* Fe10GaSn5 in Immm: GGA-PBEsol (remark: doubtful: the cell and its end members may not have kept one structure) mixing enthalpy with respect to Cmmm Fe₅Ga₃ and Cmmm Fe₅Sn₃ 0.596 meV per atom